Relaxed structures from a DFT study of In on Bi's site in BiSbTe3 (P2/m)

They can include metastable forms and reference structures, such as a clean host or a free molecule. Learned potentials proposed many of the starting structures, and made any amorphous part.

A periodic cell (Bi9InSb10Te30, charge -2), relaxed in r2SCAN+rVV10:
50
Lattice="-7.5259 8.6777 0.0044 5.0161 4.3389 10.3884 2.5098 8.6777 -10.3928" pbc="T T T"
Sb 1.311 10.869 -8.355
Bi -2.535 13.062 -8.343
Te 0.112 8.666 -6.701
Te 0.081 13.032 -6.719
Te -3.823 15.144 -6.597
Te 3.692 10.913 -6.538
Te -1.227 6.495 -3.775
Te -1.224 10.839 -3.766
Te -1.19 15.184 -3.773
Te 2.419 8.687 -3.71
Te -5.123 13.016 -3.718
Te 2.442 13.037 -3.692
Bi -2.484 17.311 -2.061
Sb 1.227 6.476 -2.029
Bi -2.515 8.667 -2.033
Sb -6.321 10.843 -2.01
Sb 1.27 10.855 -2.009
Bi -2.535 12.949 -1.989
Bi 5.104 13.02 -1.989
Sb 1.264 15.161 -2.023
Te 0.004 4.333 -0.02
Te -3.774 6.505 -0.039
Te -7.492 8.671 0.011
Te 0.01 8.667 -0.026
Te -3.772 10.843 -0.042
Te 3.763 10.831 -0.014
Te 0.012 13.027 -0.041
Te -3.767 15.176 -0.016
Te 3.784 15.187 -0.009
Te -0.012 17.364 0.002
Sb -1.276 6.568 1.984
Bi 2.514 8.679 2.038
Sb -1.278 10.811 1.962
Sb 6.356 10.857 2.014
Bi 2.525 13.011 2.004
Sb -1.252 15.18 1.97
Bi 2.452 4.308 2.083
In -5.043 8.708 2.058
Te 5.103 8.618 3.685
Te -2.387 8.673 3.662
Te 1.233 10.856 3.73
Te -2.416 12.96 3.661
Te 1.218 15.17 3.729
Te 1.217 6.511 3.76
Te 3.782 6.488 6.601
Te -3.751 10.838 6.599
Te -0.093 8.72 6.676
Te -0.097 13.02 6.689
Bi 2.458 8.701 8.392
Sb -1.289 10.849 8.382

A periodic cell (Bi9InSb10Te30), relaxed in r2SCAN+rVV10:
50
Lattice="-7.5259 8.6777 0.0044 5.0161 4.3389 10.3884 2.5098 8.6777 -10.3928" pbc="T T T"
Sb 1.309 10.853 -8.411
Bi -2.487 13.043 -8.355
Te 0.111 8.672 -6.72
Te 0.12 12.986 -6.702
Te -3.726 15.276 -6.739
Te -1.202 6.512 -3.766
Te -1.222 10.846 -3.766
Te 2.435 8.704 -3.688
Te 2.443 13.003 -3.69
Te -5.083 13.07 -3.712
Te -1.205 15.158 -3.717
Sb 1.258 6.509 -2.003
Bi -2.501 8.67 -2.035
Sb 1.248 10.84 -2.006
Sb -6.28 10.851 -2.042
Bi -2.502 12.984 -2.023
Bi 5.05 12.995 -2.013
Sb 1.274 15.173 -1.985
Bi -2.487 17.335 -2.015
Te 0.014 4.339 -0.034
Te -3.802 6.573 0.033
Te -7.456 8.687 0.002
Te 0.006 8.671 0.002
Te -3.802 10.785 0.034
Te 3.765 10.856 -0.007
Te 0.008 13.019 0.001
Te -3.75 15.176 0.012
Te 3.774 15.193 -0.008
Te 0.024 17.343 0.002
Bi 2.503 4.335 2.021
Sb -1.233 6.516 1.989
In -4.979 8.694 1.998
Bi 2.509 8.683 2.039
Sb -1.226 10.849 1.992
Sb 6.316 10.876 1.978
Bi 2.506 13.042 2.032
Sb -1.225 15.199 2.011
Te -2.487 8.659 3.593
Te 1.287 2.083 3.654
Te 5.132 8.689 3.686
Te -2.421 12.985 3.686
Te 1.214 6.506 3.76
Te 1.225 10.844 3.761
Te 1.229 15.207 3.771
Te 3.792 6.511 6.612
Te -3.71 10.838 6.647
Te -0.09 8.674 6.693
Te -0.075 13.028 6.674
Bi 2.524 8.676 8.331
Sb -1.247 10.84 8.387

A periodic cell (Bi9InSb10Te30, charge -1, atomic moments summing to 0.6 μB), relaxed in r2SCAN+rVV10:
50
Lattice="-7.5259 8.6777 0.0044 5.0161 4.3389 10.3884 2.5098 8.6777 -10.3928" pbc="T T T"
Sb 1.298 10.861 -8.378
Bi -2.515 13.05 -8.357
Te 0.103 8.667 -6.706
Te 0.094 13.016 -6.71
Te -3.784 15.198 -6.66
Te 3.737 10.849 -6.624
Te -1.227 6.503 -3.766
Te -1.228 10.837 -3.766
Te 2.424 8.688 -3.704
Te -5.11 13.029 -3.713
Te 2.444 13.02 -3.691
Te -1.203 15.163 -3.741
Sb 1.231 6.483 -2.021
Bi -2.517 8.669 -2.028
Sb -6.314 10.843 -2.021
Sb 1.257 10.843 -2.014
Bi -2.532 12.95 -1.996
Bi 5.078 13.012 -1.996
Sb 1.261 15.167 -2.01
Bi -2.489 17.318 -2.045
Te 0.003 4.335 -0.024
Te -3.795 6.535 -0.008
Te -7.481 8.678 0.017
Te 0.006 8.665 -0.019
Te -3.787 10.813 -0.001
Te 3.761 10.838 -0.009
Te 0.009 13.019 -0.027
Te -3.764 15.172 -0.008
Te 3.777 15.19 -0.003
Te 0 17.352 0.003
Bi 2.475 4.326 2.048
Sb -1.267 6.543 1.975
Bi 2.507 8.681 2.029
Sb -1.268 10.828 1.966
Sb 6.328 10.863 1.996
Bi 2.51 13.019 2.016
Sb -1.243 15.184 1.98
In -5.044 8.7 2.074
Te -2.449 8.669 3.623
Te 5.114 8.643 3.681
Te 1.223 10.844 3.737
Te -2.421 12.971 3.67
Te 1.219 15.187 3.741
Te 1.204 6.509 3.75
Te 3.779 6.507 6.622
Te -3.734 10.841 6.625
Te -0.097 8.706 6.69
Te -0.096 13.021 6.685
Bi 2.477 8.705 8.385
Sb -1.276 10.847 8.386

A periodic cell (Bi19InSb20Te60), relaxed in r2SCAN+rVV10:
100
Lattice="10.0357 4.3389 -10.3972 -2.5098 13.0166 10.3928 12.5419 4.3389 10.384" pbc="T T T"
Te 7.604 4.339 -6.71
Te 11.275 6.428 -6.747
Te 6.334 6.488 -3.751
Te 13.87 6.51 -3.756
Te 9.969 4.337 -3.691
Te 9.975 8.652 -3.699
Bi 5.025 4.328 -2.021
Sb 8.771 6.499 -1.995
Sb 16.298 6.509 -2.001
Bi 12.556 8.676 -2.033
Sb 8.77 10.838 -2.003
Te 3.722 2.11 0.033
Te 7.518 4.334 -0.001
Te 3.763 6.505 -0.004
Te 11.288 6.508 0.001
Te 7.524 8.675 0.001
Te 15.057 8.685 -0.005
Te 11.291 10.851 -0.008
Te 7.525 13.007 -0.019
Bi 2.499 4.33 2.023
Bi 10.014 4.335 2.028
Sb 6.28 6.508 1.996
Sb 13.811 6.511 1.987
Bi 2.497 8.674 2.032
Bi 10.02 8.683 2.029
Bi 17.553 8.678 2.021
Sb 21.358 10.841 1.974
Sb 6.286 10.853 1.99
Sb 13.812 10.851 1.993
Bi 10.026 13.026 2.017
Bi 17.551 13.019 2.024
Sb 6.303 15.197 1.983
Sb 13.795 15.196 1.981
In 10.031 17.355 1.977
Te 8.767 15.27 3.646
Te 12.507 17.358 3.585
Te 5.081 4.339 3.689
Te 16.244 6.512 3.746
Te 5.084 8.683 3.689
Te 12.611 8.684 3.684
Te 16.241 10.85 3.75
Te 5.1 13.033 3.684
Te 12.608 13.023 3.684
Te 20.148 13.008 3.675
Te 16.223 15.194 3.745
Te 1.186 6.499 3.753
Te 8.712 6.514 3.754
Te 8.714 10.867 3.751
Te 3.826 6.517 6.644
Te 11.359 6.502 6.633
Te 3.828 10.848 6.634
Te 11.356 10.849 6.625
Te 3.828 15.181 6.637
Te 11.358 15.187 6.633
Te 18.88 15.172 6.619
Te 7.466 4.342 6.707
Te -0.068 8.673 6.709
Te 7.46 8.677 6.693
Te 14.985 8.67 6.697
Te 7.466 13.029 6.689
Te 14.986 13.015 6.69
Te 14.97 17.358 6.687
Bi 17.571 17.353 8.343
Bi 10.056 4.34 8.367
Sb 6.265 6.515 8.401
Sb 13.787 6.502 8.388
Bi 2.519 8.685 8.369
Bi 10.048 8.682 8.351
Sb 13.785 10.847 8.386
Sb -1.263 10.852 8.4
Sb 6.263 10.852 8.388
Bi 2.516 13.016 8.357
Bi 10.048 13.022 8.354
Bi 17.571 13.014 8.354
Sb 6.262 15.185 8.392
Sb 13.785 15.188 8.386
Bi 10.048 17.359 8.359
Te 8.784 6.511 10.385
Te 5.019 8.69 10.388
Te 12.544 8.678 10.377
Te 8.778 10.845 10.386
Te 1.215 10.905 10.423
Te -2.446 13.016 10.416
Te 5.015 13.015 10.385
Te 12.544 13.015 10.384
Te 8.778 15.187 10.389
Te 16.307 15.185 10.383
Te 12.546 17.356 10.388
Te 16.312 19.525 10.378
Sb 11.302 10.846 12.379
Bi 7.508 13.015 12.415
Sb 3.756 15.18 12.378
Sb 11.3 15.186 12.379
Bi 15.049 17.357 12.415
Te 10.098 13.017 14.074
Te 6.187 15.18 14.141
Te 13.732 15.189 14.137
Te 10.099 17.358 14.073
Te 8.848 15.187 17.027
Te 12.474 17.351 17.073

A periodic cell (Bi9InSb10Te30), relaxed in HSE06:
50
Lattice="-7.5259 8.6777 0.0044 5.0161 4.3389 10.3884 2.5098 8.6777 -10.3928" pbc="T T T"
Sb 1.309 10.862 -8.428
Bi -2.489 13.047 -8.37
Te 0.116 8.681 -6.756
Te -3.749 15.282 -6.78
Te 0.126 12.993 -6.736
Te -1.183 6.508 -3.727
Te 2.433 8.696 -3.652
Te -1.201 10.842 -3.725
Te 2.44 12.995 -3.658
Te -5.088 13.063 -3.675
Te -1.186 15.155 -3.678
Sb 1.258 6.502 -1.988
Bi -2.498 8.666 -2.019
Sb -6.278 10.843 -2.026
Sb 1.25 10.833 -1.99
Bi -2.5 12.981 -2.007
Bi 5.053 12.993 -1.996
Sb 1.275 15.163 -1.971
Bi -2.484 17.332 -1.997
Te 0.013 4.34 -0.034
Te -3.802 6.573 0.034
Te -7.456 8.687 0.002
Te 0.006 8.671 0.002
Te -3.801 10.783 0.034
Te 3.764 10.857 -0.006
Te 0.007 13.019 0
Te -3.75 15.176 0.012
Te 3.774 15.193 -0.008
Te 0.025 17.342 0.002
Bi 2.5 4.338 2.003
Sb -1.234 6.526 1.976
In -4.982 8.697 1.982
Bi 2.506 8.686 2.023
Sb -1.229 10.857 1.977
Sb 6.314 10.884 1.962
Bi 2.504 13.046 2.016
Sb -1.225 15.206 1.996
Te 1.27 2.086 3.613
Te -2.483 8.667 3.56
Te 1.196 6.508 3.721
Te 5.137 8.696 3.65
Te 1.204 10.849 3.72
Te -2.419 12.993 3.65
Te 1.21 15.211 3.731
Te 3.814 6.506 6.653
Te -0.096 8.668 6.728
Te -3.693 10.834 6.688
Te -0.081 13.019 6.71
Bi 2.526 8.672 8.346
Sb -1.247 10.832 8.403

A periodic cell (Bi9InSb10Te30, charge -2), relaxed in HSE06:
50
Lattice="-7.5259 8.6777 0.0044 5.0161 4.3389 10.3884 2.5098 8.6777 -10.3928" pbc="T T T"
Sb 1.315 10.884 -8.36
Bi -2.54 13.07 -8.353
Te 0.109 8.679 -6.737
Te 0.072 13.043 -6.75
Te 3.669 10.938 -6.583
Te -3.848 15.128 -6.633
Te -1.21 6.495 -3.732
Te 2.425 8.678 -3.678
Te -1.214 10.831 -3.727
Te -5.131 13.002 -3.671
Te 2.42 13.037 -3.655
Te -1.179 15.192 -3.739
Sb 1.223 6.468 -2.018
Bi -2.511 8.666 -2.016
Sb -6.324 10.835 -1.995
Sb 1.272 10.846 -2.001
Bi -2.532 12.935 -1.97
Bi 5.119 13.019 -1.969
Sb 1.254 15.151 -2.013
Bi -2.474 17.304 -2.048
Te 0.01 4.328 -0.024
Te -3.768 6.492 -0.046
Te -7.505 8.667 0.001
Te 0.005 8.664 -0.025
Te 3.753 10.833 -0.019
Te -3.758 10.852 -0.046
Te 0.015 13.028 -0.046
Te -3.766 15.176 -0.015
Te 3.779 15.187 -0.015
Te -0.012 17.363 0.004
Sb -1.275 6.58 1.978
In -5.043 8.708 2.038
Bi 2.508 8.684 2.018
Sb -1.282 10.815 1.958
Sb 6.364 10.869 2.001
Bi 2.52 13.014 1.989
Sb -1.249 15.187 1.959
Bi 2.441 4.31 2.07
Te 5.096 8.624 3.638
Te -2.361 8.681 3.638
Te -2.426 12.969 3.626
Te 1.208 6.516 3.714
Te 1.226 10.858 3.685
Te 1.207 15.175 3.686
Te 3.806 6.478 6.647
Te -3.731 10.831 6.64
Te -0.081 8.711 6.718
Te -0.095 13.011 6.727
Bi 2.46 8.707 8.418
Sb -1.287 10.84 8.391

A periodic cell (Bi9InSb10Te30, charge -1, net moment 1 μB), relaxed in HSE06:
50
Lattice="-7.5259 8.6777 0.0044 5.0161 4.3389 10.3884 2.5098 8.6777 -10.3928" pbc="T T T"
Sb 1.298 10.869 -8.394
Bi -2.517 13.054 -8.372
Te 0.108 8.676 -6.742
Te 3.72 10.853 -6.665
Te 0.099 13.022 -6.745
Te -3.806 15.204 -6.701
Te -1.208 6.499 -3.727
Te 2.421 8.68 -3.668
Te -1.208 10.833 -3.724
Te -5.114 13.022 -3.677
Te 2.441 13.012 -3.658
Te -1.184 15.16 -3.701
Sb 1.231 6.476 -2.006
Bi -2.514 8.665 -2.012
Sb -6.312 10.835 -2.005
Sb 1.259 10.835 -1.998
Bi -2.529 12.947 -1.98
Bi 5.081 13.01 -1.98
Sb 1.262 15.157 -1.996
Bi -2.486 17.315 -2.027
Te 0.002 4.336 -0.024
Te -3.796 6.535 -0.008
Te -7.481 8.678 0.017
Te 0.006 8.665 -0.018
Te -3.786 10.811 -0.001
Te 3.76 10.84 -0.009
Te 0.009 13.019 -0.028
Te -3.764 15.172 -0.008
Te 3.777 15.19 -0.003
Te 0 17.351 0.002
Bi 2.472 4.329 2.03
Sb -1.268 6.553 1.961
Bi 2.504 8.684 2.013
Sb -1.27 10.836 1.95
Sb 6.326 10.871 1.98
Bi 2.507 13.023 2
Sb -1.243 15.191 1.964
In -5.047 8.702 2.058
Te -2.445 8.677 3.59
Te 5.119 8.65 3.645
Te -2.419 12.979 3.634
Te 1.185 6.511 3.711
Te 1.202 10.848 3.696
Te 1.2 15.191 3.701
Te 3.802 6.501 6.663
Te -0.103 8.7 6.724
Te -3.717 10.838 6.666
Te -0.101 13.012 6.722
Bi 2.479 8.702 8.4
Sb -1.276 10.839 8.403

A periodic cell (Bi9InSb10Te30), relaxed in DD-RSH-CAM:
50
Lattice="-7.5259 8.6777 0.0044 5.0161 4.3389 10.3884 2.5098 8.6777 -10.3928" pbc="T T T"
Sb 1.312 10.856 -8.421
Bi -2.489 13.043 -8.357
Te 0.115 8.677 -6.724
Te 0.126 12.989 -6.705
Te -3.736 15.276 -6.747
Te -1.197 6.508 -3.762
Te -1.206 10.842 -3.758
Te 2.433 8.696 -3.684
Te 2.441 12.999 -3.689
Te -5.085 13.06 -3.7
Te -1.198 15.156 -3.718
Sb 1.254 6.502 -1.999
Bi -2.496 8.665 -2.032
Sb -6.285 10.844 -2.032
Sb 1.253 10.835 -2.002
Bi -2.496 12.99 -2.022
Bi 5.049 12.993 -2.01
Sb 1.267 15.166 -1.98
Bi -2.483 17.335 -2.013
Te 0.013 4.339 -0.034
Te -3.801 6.568 0.036
Te -7.459 8.685 0.001
Te 0.009 8.672 0.002
Te -3.796 10.78 0.039
Te 3.766 10.854 -0.004
Te 0.009 13.02 0.003
Te -3.749 15.182 0.006
Te 3.775 15.193 -0.008
Te 0.025 17.344 0.001
Bi 2.503 4.339 2.015
Sb -1.23 6.52 1.982
In -4.987 8.691 1.992
Bi 2.506 8.687 2.036
Sb -1.226 10.856 1.986
Sb 6.319 10.882 1.974
Bi 2.506 13.044 2.027
Sb -1.222 15.204 2.002
Te -2.485 8.662 3.582
Te 1.272 2.098 3.66
Te 5.137 8.692 3.677
Te -2.419 12.993 3.682
Te 1.202 6.506 3.753
Te 1.213 10.848 3.752
Te 1.218 15.212 3.763
Te 3.801 6.514 6.623
Te -0.095 8.676 6.706
Te -3.7 10.836 6.653
Te -0.082 13.022 6.685
Bi 2.528 8.668 8.334
Sb -1.254 10.838 8.396

A periodic cell (Bi9InSb10Te30, charge -2), relaxed in DD-RSH-CAM:
50
Lattice="-7.5259 8.6777 0.0044 5.0161 4.3389 10.3884 2.5098 8.6777 -10.3928" pbc="T T T"
Sb 1.313 10.879 -8.357
Bi -2.535 13.067 -8.344
Te 0.11 8.674 -6.71
Te 0.078 13.037 -6.723
Te 3.685 10.924 -6.551
Te -3.834 15.138 -6.606
Te -1.218 6.493 -3.767
Te -1.217 10.833 -3.76
Te -1.185 15.187 -3.771
Te 2.42 8.68 -3.704
Te -5.128 13.008 -3.701
Te 2.428 13.038 -3.68
Bi -2.477 17.306 -2.059
Sb 1.221 6.471 -2.023
Bi -2.513 8.665 -2.027
Sb -6.325 10.839 -2.002
Sb 1.27 10.849 -2.005
Bi -2.532 12.939 -1.981
Bi 5.115 13.019 -1.982
Sb 1.256 15.155 -2.017
Te 0.008 4.33 -0.023
Te -3.773 6.499 -0.041
Te -7.493 8.668 0.01
Te 0.007 8.665 -0.025
Te -3.767 10.845 -0.043
Te 3.758 10.832 -0.016
Te 0.014 13.027 -0.046
Te -3.768 15.174 -0.015
Te 3.78 15.189 -0.012
Te -0.011 17.362 0.005
Sb -1.272 6.573 1.979
Bi 2.509 8.682 2.03
Sb -1.278 10.816 1.958
Sb 6.362 10.864 2.006
Bi 2.52 13.014 1.999
Sb -1.247 15.184 1.962
Bi 2.445 4.312 2.08
In -5.044 8.708 2.053
Te 5.1 8.619 3.669
Te -2.38 8.677 3.651
Te 1.23 10.858 3.721
Te -2.422 12.967 3.652
Te 1.213 15.175 3.721
Te 1.214 6.516 3.753
Te 3.794 6.483 6.611
Te -3.741 10.832 6.604
Te -0.088 8.717 6.69
Te -0.098 13.014 6.7
Bi 2.461 8.706 8.404
Sb -1.29 10.845 8.389

A periodic cell (Bi9InSb10Te30, charge -1, net moment 1 μB), relaxed in DD-RSH-CAM:
50
Lattice="-7.5259 8.6777 0.0044 5.0161 4.3389 10.3884 2.5098 8.6777 -10.3928" pbc="T T T"
Sb 1.3 10.865 -8.384
Bi -2.515 13.052 -8.354
Te 0.114 8.672 -6.717
Te 0.106 13.018 -6.72
Te -3.801 15.202 -6.668
Te 3.726 10.85 -6.633
Te -1.214 6.502 -3.758
Te -1.213 10.836 -3.756
Te 2.416 8.684 -3.693
Te -5.12 13.026 -3.701
Te 2.435 13.015 -3.683
Te -1.189 15.163 -3.733
Sb 1.229 6.48 -2.016
Bi -2.516 8.667 -2.03
Sb -6.313 10.838 -2.015
Sb 1.258 10.839 -2.008
Bi -2.531 12.948 -1.998
Bi 5.078 13.011 -1.998
Sb 1.261 15.161 -2.006
Bi -2.489 17.317 -2.046
Te 0.003 4.336 -0.023
Te -3.796 6.536 -0.007
Te -7.481 8.678 0.017
Te 0.006 8.665 -0.018
Te -3.787 10.811 -0.001
Te 3.761 10.84 -0.009
Te 0.009 13.02 -0.027
Te -3.764 15.172 -0.008
Te 3.777 15.189 -0.004
Te 0 17.351 0.002
Bi 2.474 4.327 2.049
Sb -1.267 6.549 1.971
Bi 2.506 8.682 2.031
Sb -1.269 10.832 1.96
Sb 6.328 10.867 1.99
Bi 2.509 13.021 2.018
Sb -1.241 15.187 1.975
In -5.044 8.701 2.076
Te -2.44 8.674 3.615
Te 1.19 6.508 3.743
Te 5.124 8.646 3.669
Te 1.208 10.846 3.727
Te -2.413 12.975 3.659
Te 1.206 15.188 3.732
Te 3.797 6.503 6.63
Te -3.723 10.84 6.634
Te -0.109 8.704 6.7
Te -0.107 13.016 6.697
Bi 2.477 8.703 8.382
Sb -1.278 10.843 8.392
